Formula, Symmetry, Case, Functional, Remark, Result
MnCo2Ga3, P4/mmm, at 12 GPa, DFT-PBEsol, -, lattice parameter along the a axis 2.736 Å; unit cell dimension c 8.979 Å; density 9.439 g/cm3; mean nearest-neighbor separation 2.430 Å; distance from gallium to the closest atom in its first coordination shell 2.412 Å; longest center-to-vertex distance in the Ga coordination polyhedron 2.892 Å
V3Fe4Ga, Pmmm, -, DFT (r2SCAN), doubtful, atomic volume 13 Å3/atom